Formula; Space group; System; Theory; Remark; Result
Ga2HfN2V3; P3m1; -; r2SCAN-L; -; density of states within about 0.4 eV of the Fermi level 0.694 states/eV per atom
Nb2S7TeW2; P3m1; neutral interstitial O atom, 36 atoms per supercell; r2SCAN+D3(BJ)-ATM; -; density of states within about 0.4 eV of the Fermi level 0.360 states/eV per atom
ScPt9Sn2; P4/mmm; Ge substituting for Sn, 1 in 4; optB88-vdW; -; density of states within about 0.4 eV of the Fermi level 0.456 states/eV per atom
Fe3VZr2; P63/mmc; -; DFT (r2SCAN); doubtful; "density of states within about 0.4 eV of the Fermi level 0.815 states/eV per atom; spin polarisation near the Fermi level 14.80 %; largest spin moment on one atom 2.443 μB"
BiIn9Sn2; P4/mmm; neutral In antisite on the Sn site, 24 atoms per supercell; rMS-RPBEl; doubtful: the cells may differ in a second way, such as a distortion that only some of them made, so their differences needn't come from the stated change; density of states within about 0.4 eV of the Fermi level 0.483 states/eV per atom
LaPPd2Sb; Cmme; Li incorporated on the Pd sublattice (5-fold site), 1 out of 12; hybrid DFT (HSE06); -; density of states within about 0.4 eV of the Fermi level 0.312 states/eV per atom
Mg7Au2In; I4/mmm; -; DFT (r2SCAN); -; density of states within about 0.4 eV of the Fermi level 0.365 states/eV per atom
CoGe2Hf; P4/nmm; Ti incorporated on the Hf sublattice, 1 out of 8; rev-vdW-DF2; -; density of states within about 0.4 eV of the Fermi level 0.553 states/eV per atom
Sc2Ru12P7; P-6; neutral Sc vacancy (15-fold site), 42-atom cell; DFT (r2SCAN); -; density of states within about 0.4 eV of the Fermi level 0.564 states/eV per atom
Sc10Bi3Sb5Te2; Amm2; -; optPBE-vdW; -; density of states within about 0.4 eV of the Fermi level 0.358 states/eV per atom
CoP2W; P63/mmc; Cu incorporated on the Co sublattice, 1 out of 8; DFT-PBEsol; -; density of states within about 0.4 eV of the Fermi level 0.373 states/eV per atom
Zr3Ti5Si4; Pm; -; BLYP; -; density of states within about 0.4 eV of the Fermi level 0.710 states/eV per atom